- Ni3Sn4 (C2/m): r²SCAN shortest center-to-vertex distance in the Ni coordination polyhedron 2.534 Å, first-shell Ni bond distance (max.) 2.746 Å
- Al₂SrRa₂As₄ (C2/m, no. 12), using the Ba₂SrAl₂As₄ cell parameters: HSE06 computed energy band gap 0.65 eV
- Ga₂NiCoZr₈ (P422, no. 89): MACE-MPA-0 (machine-learned potential) (remark: without LO-TO splitting) highest-frequency Γ mode without LO–TO splitting 188 cm^-1
- C₆H₁₈Br₂N₂Pd (C2/m, no. 12), using the C₆H₁₈Cl₂N₂Pd cell parameters: HSE12s computed energy band gap 3.82 eV
- Zr2MoCoIr2Si3 (Amm2): PBEsol crystal density 10.12 g/cm^3, ⟨d_NN⟩ 2.469 Å, cell parameter a 3.876 Å, unit-cell parameter b 10.65 Å, unit-cell parameter c 6.408 Å, Zr-site bond length averaged over the 15 nearest neighbours 2.965 Å
- Pb₂BaTe₃ (P3̄m1, no. 164), +0.5% (0001) biaxial strain: r²SCAN orientationally averaged effective hole mass (harmonic average) 0.337 m_e, median of the energy distribution of optical transitions 3.195 eV, strain energy 0.255 meV atom⁻¹, average of the two in-plane principal stresses (tension taken as positive) 0.226 GPa
- C2H5N3O3 (Cc), at 3 GPa: HISS (remark: doubtful) orientationally averaged effective hole mass (harmonic average) 3.365 m_e
- Mg₂Ge (P4/nmm, no. 129): LDA DOS within ~0.2 eV of E_F 0.275 states/eV per atom, ΔE relative to Fm3̄m 82.25 meV atom⁻¹